Ba₃Rh₃Cu₂IrSn₆ in F222, No. 22 was studied in GGA-PBEsol (remark: doubtful: it relaxed to a cell whose proportions differ from the given one's by over 8%), where its DOS near E_F (about ±0.4 eV) equals 0.625 states/eV per atom and its mixing energy relative to BaRhIrSn₂ and BaRhCuSn₂ in the I4̄m2 structure equals -1.406 meV atom⁻¹. Mg₂CdHgTe₄ in Amm2, No. 38 was studied in rVV10, where its computed largest eigenvalue gap in the neighborhood of the Fermi level equals 0.698 eV and its computed energy gap between occupied and unoccupied states equals 0.698 eV. A neutral In vacancy (V_In) (next to 4 Sb and 2 Te) in In₂SbTe in P4/mmm, No. 123 (32-atom cell) was studied in r²SCAN, where its DOS near E_F (about ±0.4 eV) equals 0.343 states/eV per atom. Within optB86b-vdW, a Rh-for-Cu substitution (Rh_Cu) in 2H-CuAlO₂ in P6₃/mmc, No. 194 (25% Rh) (remark: doubtful) is found to have a total spin moment per cell of 0.191 Bohr magnetons and a largest atomic spin magnetic moment of 0.171 Bohr magnetons. Within GGA-PBEsol, a neutral Ru vacancy (V_Ru) in CaRu₂Zn₂B in P4/mmm, No. 123 (24-atom cell) is found to have a DOS near E_F (about ±0.4 eV) of 0.628 states/eV per atom. The (11-20) surface of KScS2 in R-3m (9.5 Å film) was studied in HISS, where its computed minimum direct energy gap equals 3.231 eV. Within HSE, the ScPdCu (100) surface in Cmcm, No. 63 (4.2 Å film) is found to have an electron work function of 4.04 eV. Fr₄NaAg₃S₄ in C2/m, No. 12 was studied in r²SCAN, where its electron effective mass equals 0.52 m₀.